DFT results

Calculations on MnFeB(011) surface [C2/m] with r²SCAN yield a work function of 4.77 eV.
With r²SCAN, we obtain for YCo3Ni2(11-21) surface [P6/mmm] a work function of 4.03 eV.
Calculations on SrCo2Ga3(11-20) surface [P6/mmm] with r²SCAN yield a work function of 3.96 eV.
With r²SCAN, we obtain for LuGa3(221) surface [Pm-3m] a work function of 3.95 eV.